DFT results

crystal, symmetry, case, method, remark, result
a-InGaZnO4 model prepared by cooling at 3 K/ps, -, "O atom (neighbours Ga at 1.94 Å (which has 5 O), In at 2.16 Å (5 O), In at 2.16 Å (6 O), Ga at 2.31 Å (5 O)), quenched sample no. 1, free of defects, convolved with a 1 eV broadening function, energies calibrated on the observed peak of ZnO", LAK with a full core hole on r2SCAN geometries, not checked against measurements; a learned potential made the glass, "O K-edge absorption cross section at the 1st of 3 peaks 0.80 Mb; σ_peak (O K-edge, 2nd of 3 peaks) 0.93 Mb; photoabsorption cross-section σ at the 3rd of 3 O K-edge peaks 0.37 Mb"
"dried a-SiO2 with strained, exposed Si sites and 1.4 free OH/nm²", -, "reaction O-H* + RuO4 → O-RuO3(OH)*, 1.45 nm² supercell", ωB97M-V//r2SCAN+rVV10, r2SCAN+rVV10 missed its lab check on barriers; one patch of a glass that a learned potential made; the slab has a lower form, saddle-point energy relative to the isolated reactants 0.87 eV
reaction Mo(PhMe)2* + O* → Mo(PhMe)* + cyclo[C(CH3)(O)CHCHCHCHCH]* on Mo(110), -, -, r2SCAN+rVV10//rev-vdW-DF2, this method puts whole depositions too far uphill, reaction energy for separately adsorbed reactants and products -1.71 eV
"rutile TiO2 with 2 Ti replaced by W, plus 1 Ti vacancy, per 8 formula units", -, "most stable configuration found, cell and ions fully relaxed, C2/m symmetry", DD-PBE0 on r2SCAN+rVV10 geometries, not checked against measurements; its symmetry isn't settled, theoretical band gap 3.27 eV
dissociation of adsorbed SiH2I into adsorbed SiH2 and I on the Co/Si-terminated CoSi(100) surface, -, -, rev-vdW-DF2, not checked against measurements, reaction energy for separately adsorbed reactants and products 0.20 eV
one N atom replacing one O atom in amorphous In-Ga oxide (In:Ga atomic ratio 1:5), -, "site: O, original coordination: 2 Ga (1.85, 1.86 Å) + 1 In (2.18 Å), Fermi level: CBM, reference states: ½N2 and ½O2", DD-PBE0, "a learned potential made the glass; not checked against measurements, and a related check on crystals missed; a single hole may be bound too weakly; one site in one model", formation energy in charge state 0 4.48 eV
a free-standing (-111) film of 5 cation layers cut from monoclinic (P21/c) Hf0.5Zr0.5O2, -, "Hf and Zr in alternate planes, with 2 H2O taken up on each face per 44 Å² cell", LDA on r2SCAN+rVV10 geometries, not checked against measurements; sensitive to the arrangement of H, absolute value of the vacuum-level discontinuity across the film 0.04 eV
Cl-passivated Si(100)-2×1 (one Cl on every dimer atom) after Cl-to-F exchange at an areal density of 5.1 nm⁻², -, "recoil ejection of SiF from the surface, T = 0 K, supercell area 1.18 nm², one trajectory following a 8.482 eV outward normal recoil of the whole SiF species, with its Si atom 1.93 Å deeper than the topmost atom and 3 Si–Si bonds to the surface", r2SCAN molecular dynamics, -, vertical displacement of SiF at 9 fs 0.52 angstrom; vertical displacement of SiF at 18.85 fs 1.02 angstrom; vertical displacement of SiF at 30.7 fs 1.51 angstrom; vertical displacement of SiF at 45.44 fs 2.02 angstrom; vertical displacement of SiF at 61.2 fs 2.51 angstrom; vertical displacement of SiF at 80.99 fs 3.04 angstrom
CH2C(O)CHC(C)O adsorbed on Ru(10-11), -, -, rev-vdW-DF2, -, "shortest interfacial C–Ru bond, adsorbate C to surface Ru 2.05 angstrom; shortest interfacial O–Ru bond, adsorbate O to surface Ru 2.14 angstrom; longest carbon-carbon bond length in the adsorbate 1.46 angstrom; r_max(C–O), adsorbate-internal bonds 1.37 angstrom"
HF attack in aqueous solution that breaks the Si–Si bond of SiHF-Si on a (100)-type edge of a ten-atom silicon cage passivated with hydrogen, -, "3 extra explicit H2O, [etchant] = 1 M, associative pathway", ωB97M-V/SMD//B3LYP-D4, this method missed its lab check, "electronic energy of the pre-reaction complex with respect to the separated reactants -22.3 kJ mol⁻¹; electronic energy ΔE of transition state 1 (hydrogen transfer and Si–F bond formation) referenced to the free reactants -22.6 kJ mol⁻¹; E_el(INT1, adduct) − E_el(separated reactants) -29.2 kJ mol⁻¹; electronic energy of TS2 (Si–Si bond cleavage) relative to separated reactants 15.5 kJ mol⁻¹; INT2 electronic energy relative to infinitely separated reactants (bond broken, new substituent on the central atom) 13.0 kJ mol⁻¹; electronic energy of TS3 (H transfer) relative to the separated reactants 19.2 kJ mol⁻¹"
4H-SiC, P63mc, "Au on C's site, 4H polytype, hexagonal (h) C site, charge +3", DFT (r2SCAN), -, interatomic separation r(Au-Si) for the 3 Si atoms closest to Au 2.30 angstrom; spring constant along the Au–Si axis for each of the 3 nearest Si atoms 11.4 eV/Å²; d(Au–Si) for the 4th nearest Si atom 2.32 angstrom; bond-stretching force constant k between Au and its 4th closest Si atom 10.6 eV/Å²
a-In–Ga–Zn–O with cation ratio In:Ga:Zn = 1:3:6, -, "Zn atom (bonded to 5 O; 3.28 Å from the defect) at an O vacancy holding two H (charge 0; as two H on metals; the missing O was bonded to 1 In, 1 Ga and 1 Zn; nearest metals Ga at 2.2 Å, Zn at 2.2 Å, In at 2.3 Å, Zn at 3.3 Å and Zn at 3.5 Å)", LAK on r2SCAN geometries, such values missed their lab check; a learned potential made the glass, nuclear quadrupole coupling constant C_Q of ⁶⁷Zn 20.8 MHz